Calculated properties

LiMgPdBi [F-43m] by r²SCAN => average volume per atom 18.5 Å3/atom